{"formula": "strontium chromium oxide (Sr2CrO3)", "sg": "Imm2, #44", "xc": "r²SCAN+U", "heat of formation [eV atom⁻¹]": -2.7}
{"formula": "iron vanadium selenide (FeV2Se4)", "sg": "I4_1md, #109", "xc": "DFT (r2SCAN)", "heat of formation [eV atom⁻¹]": -0.8}